DFT results

At the PET-OMAD-S (machine-learned potential) level, beta-germanium(IV) nitride (P63/m, #176) (under biaxial strain of +1.5% in the (0001) plane) shows an E_strain of 6.830 meV atom⁻¹ and a mean in-plane stress σ_∥ (positive = tensile) of 5.777 GPa.
According to DFT (PBEsol), MnFe2Ni3 (P2/m, #10) ((001) in-plane biaxial strain of -2.25%, no out-of-plane cell relaxation) (remark: doubtful) has an E_strain of 16.74 meV atom⁻¹.
According to PET-OMat-S (machine-learned potential), ThGa2 (P6/mmm) (+1.5% biaxial strain in the (0001) plane, other dimensions held) has an E_strain of 6.884 meV atom⁻¹ and a mean in-plane stress σ_∥ (positive = tensile) of 3.117 GPa.
At the RPBE level, In2Al3P3As2 (R3m, #160) (under biaxial strain of +2.4% in the (0001) plane) shows an E_strain of 12.11 meV atom⁻¹ and a mean in-plane stress σ_∥ (positive = tensile) of 3.106 GPa.